Computed values

Q: What does rev-vdW-DF2//r2SCAN+rVV10 give for the reaction [C3H7O]* + MoCl5 → Cl* + [C3H7O]MoCl4 at a full inhibitor layer of isopropanol (bound by iPrOH → C3H7O* + ½ H2; 5.0 per nm²) on pristine (100) surface of TiN (supercell area of 1.78 nm²) (remark: not checked against measurements; from a constrained structure, not a true saddle; the adsorbed precursor is ionized, so this holds only at about one per cell)?
A: The E_a from the adsorbed state is 2.93 eV.

Task: estimate the transition-state theory on optB88-vdW//r2SCAN+rVV10 result for the reaction HfCp(NMe2)3 → C11H22HfN3* + H* (by C-H scission; HfCp(NMe2)3 = (cyclopentadienyl)tris(dimethylamido)hafnium) at a full inhibitor layer of 1-octanethiol (bound by OctSH → C8H17S* + ½ H2; 6.1 per nm²), less one molecule per cell, on clean tungsten (110) surface (lateral cell area 1.48 nm², under 10 Pa of gas) (remark: not checked against measurements; from a constrained structure, not a true saddle; the final products' energy is unknown; with estimated vibrations).
Answer: log10 of the site-normalized net reaction rate in s⁻¹ at 150 °C, with competing channels neglected -57.5, log10 of the site-normalized net reaction rate in s⁻¹ at 250 °C, with competing channels neglected -47.9 and log10 of the site-normalized net reaction rate in s⁻¹ at 350 °C, with competing channels neglected -41.3